Computed values

Ti2PtNiSi2 in R3m, neutral Ti vacancy (10-fold site), 24-atom cell, from the pure elements | PET-OMAD-S (machine-learned potential) | formation energy E_f 4.1 eV
PoI4 in C2/c, antimony atom occupying a polonium lattice site, on 1 of 8 sublattice sites | r2SCAN+D3(BJ) | cell parameter a 13.68 angstrom | cell parameter along the b axis 8.559 angstrom | unit-cell edge length c 7.396 angstrom | mean dopant–neighbour distance over the 6 closest atoms 2.998 angstrom | per-atom volume change ΔV/V0 -0.816 %
Cd3Hg2S2Te3 in R3m, (11-20) surface, 8.8 Å film | vdW-DF2 | IP 5.4 eV
Au4Ag2Cd3 in C2/m | r2SCAN+D4+SOC | density of states within about 0.4 eV of the Fermi energy 0.269 states/eV per atom
TiAg2Cu3Al4 in Cm | r2SCAN+D3(BJ)-ATM | density of states within about 0.2 eV of the Fermi energy 0.482 states/eV per atom
InSeO3F in P2_1/m, (100) facet, thickness t = 8.4 Å | LDA | IP 8.0 eV
Zr2TiN2 in C2/m, (010) facet, thickness t = 6.9 Å | PBEsol | electron work function 3.4 eV
BaNiGa2 in R-3m, (10-10) surface, 7.2 Å film | HSE06 | electron work function 3.3 eV
ordered AlP0.5As0.5 in Pmn2_1 | r²SCAN | mean atomic volume 22 Å^3/atom
MgPt5Ag2 in I4/mmm, (100) facet, thickness t = 5.9 Å | r²SCAN | E_surf 1.7 J m-2
CeSn in P6_3/mmc, (10-10) facet, thickness t = 7.5 Å | r²SCAN | E_vac − E_CBM 4.2 eV
Zr8N2O in C2/m, (010) surface, 11.5 Å film | HSE12s | theoretical E_gap 0.0 eV